## rock-salt MgO(100)/trigonal MgBe<sub>2</sub>N<sub>2</sub>(0001) interface, lattice match 2
r²SCAN+rVV10 with HSE06 band edges results
valence offset (film less substrate): -2.49 eV
conduction offset (film less substrate): -1.22 eV